First-principles data

Formula & Space group & System & Theory & Remark & Surface energy γ [J/m2] \\
\hline
(010)-oriented FeSeO surface & P2$_1$/c & 10.3-Å-thick slab & DFT-r2SCAN & doubtful: it includes the strain energy of another functional's geometry & 0.15 \\
(100)-oriented ZrTiGeSi$_3$ surface & C2 & 6.5-Å-thick slab & DFT-r2SCAN & - & 1.64 \\